Compound  System  Functional  Remark  Result
SiClOC(CH3)(CHC(CH3)(O)) adsorbed on Si-terminated MnP-type RhSi(011) (axes b < a < c)  -  rev-vdW-DF2  this method missed its lab check  formation energy, gas references CH4, H2O, SiH4, HCl and H2 1.13 eV
bond scission in Ta(CH3O)2(NH)* to give Ta(CH3O)2* and NH* on the N-terminated ε-TaN(10-11) slab  -  optB88-vdW//rev-vdW-DF2  the same calculation in rev-vdW-DF2 missed its lab check  E_TS − E_IS, with the adsorbed reactant as initial state 1.00 eV
amorphous InGaZnO4 with 6.9 OH per nm²  reaction O-SnBr3* + H2O → O-SnBr2(OH)* + HBr (co-reactant's ligand exchange; following O-H* + SnBr4 → O-SnBr3* + HBr; the grafted Sn is bonded to two O of the surface), 1.16 nm² cell  ωB97M-V//r2SCAN+rVV10  not checked against measurements; one patch of a glass that a learned potential made  adsorption energy before reaction (negative if bound) -1.01 eV; energy of the separated products relative to the separated reactants 1.03 eV; reaction energy ΔE, separated reactants → separated products, at the most favorable site found 0.20 eV; product-complex energy relative to the separated reactants (products adsorbed, not yet desorbed) 0.68 eV; desorption energy of the gas-phase product 0.35 eV
amorphous indium gallium zinc oxide with an atomic ratio of In:Ga:Zn = 2:1:1  O atom (bonded to 2 In, 1 Ga and 1 Zn; to 1 In, 1 Ga and 1 Zn without the defect; 3.11 Å from the defect) at interstitial H (charge -1; as a hydroxyl; nearest metals In at 2.7 Å, In at 2.8 Å, In at 2.9 Å, Ga at 2.9 Å and Ga at 2.9 Å)  DFT (r2SCAN)  not checked against measurements; a learned potential made the glass; metals trap two of the electrons, and in HSE06 such forms are almost never as stable as charge +1; includes a lasting rearrangement of the glass; without the cell's charged background, about 0.2 eV higher per unit of positive charge; with the core hole its sign may differ  O 1s binding energy shift without final-state effects, relative to the O average in the defect-free film 0.20 eV; initial-state ΔBE(O 1s) vs. the same atom without the defect -0.15 eV